First-principles data

Crystal	Case	Method	Remark	Result
bilayer of GaSe-type In2SSe (S-In-In-Se from the bottom) on InSe sliding from AbbA BaaB to AbbA CbbC stacking	site letters run upward, cations lowercase and anions uppercase, layers constrained to equal in-plane lattice constants	rev-vdW-DF2	not checked against measurements; sensitive to the choice of valence shells	interlayer binding energy (in AbbA CbbC stacking) 15.98 meV/Å²; ΔE$_{slide}$ from AbbA CbbC stacking 24.30 meV per unit cell; sliding barrier per area (out of AbbA CbbC stacking) 1.759 meV/Å²; energy barrier to sliding out of AbbA BaaB stacking 16.54 meV per unit cell; peak interlayer shear stress (out of AbbA CbbC stacking) 385 MPa
5-layer stack of BN in Ab Ca Ac Cb Bc stacking	bottom-up stacking notation, uppercase anions	optB86b-vdW	not checked against measurements; this method probably binds layers somewhat too strongly	areal binding energy per interlayer interface 25.45 meV/Å²
AbA-BcB-CaC-AbA-BcB stacked MoSe$_2$ with layer number N = 5	bottom-up stacking notation, uppercase anions	rev-vdW-DF2	not checked against measurements; sensitive to the choice of valence shells	areal binding energy per interlayer interface 22.61 meV/Å²
Se/Se-interfaced GaSe-type Ga$_2$SeTe bilayer, atomic planes Te-Ga-Ga-Se-Se-Ga-Ga-Te from the bottom, sliding AbbA BccB to AbbA CaaC	bottom-up stacking notation, uppercase anions	rev-vdW-DF2	not checked against measurements; sensitive to the choice of valence shells	layer-layer binding energy 15.37 meV/Å²; energy barrier for interlayer sliding 18.39 meV per unit cell; area-normalised energy barrier to interlayer sliding 1.364 meV/Å²; peak interlayer shear stress τ$_{max}$ 305 MPa